Simulation summary

Calculations on a Ni dopant on a Hf site (Ni_Hf) in monoclinic hafnium oxide in P2₁/c (defect charge -1, electron spin 1/2, point symmetry ~C1) with HSE06 hybrid DFT (remark: the ground state is unsure) yield a summed spin population Σρ(Hf) of 0.01 electrons, a summed spin population Σρ(Ni) of 1.02 electrons and a summed spin population Σρ(O) of -0.04 electrons.
Calculations on Si on Hf's site in HfZrO4 in Pc (polar orthorhombic phase, Hf and Zr in alternate (001) planes, charge -1, spin 1/2, about C1 symmetry) with HSE06 hybrid DFT yield a summed spin population Σρ(Hf) of 0.02 electrons, a summed spin population Σρ(O) of 0.34 electrons, a summed spin population Σρ(Si) of 0.60 electrons and a summed spin population Σρ(Zr) of 0.04 electrons.
With PBEsol on HSE06 geometries, we obtain for a Si-on-Hf antisite defect (Si_Hf) in zircon-type hafnium silicate (defect charge -1, electron spin 1/2, point symmetry ~C1) a summed spin population Σρ(Hf) of 0.01 electrons, a summed spin population Σρ(O) of 0.38 electrons and a summed spin population Σρ(Si) of 0.60 electrons.